Calculated properties

Task: estimate the r²SCAN result for an O atom (bonded to 1 In and 3 Zn; 2.63 Å from the defect) at an O vacancy with one H 3.3 Å away (charge -1; as H on metal; the missing O was bonded to 3 In and 1 Zn; the metals nearest to the vacant site are In at 1.8 Å, In at 1.9 Å, In at 2.0 Å, In at 3.4 Å and In at 3.5 Å) in amorphous indium zinc oxide with an atomic In:Zn ratio of 2:1 (remark: such values missed their lab check; a learned potential made the glass; metals trap two of the electrons, and in HSE06 such forms are almost never as stable as charge +1).
Answer: C_Q(¹⁷O) 1.70 MHz and η (EFG) 0.89

Task: estimate the LAK on r2SCAN geometries result for an O atom (bonded to 2 Ga and 1 Zn; 1.75 Å from the defect) at interstitial H (charge -1; as a hydroxyl; nearest metals Ga at 2.3 Å, Ga at 2.6 Å, Ga at 2.7 Å, Zn at 3.0 Å and Ga at 3.2 Å) in amorphous gallium zinc oxide with an atomic Ga:Zn ratio of 5:1 (remark: such values missed their lab check; a learned potential made the glass; metals trap two of the electrons; includes a lasting rearrangement of the glass).
Answer: C_Q(¹⁷O) -4.14 MHz